Computed values

The (100) surface of Ga4NAs2Sb in I-42m (11.0 Å film) was studied in DFT-PBEsol, where its work function φ equals 4.8 eV.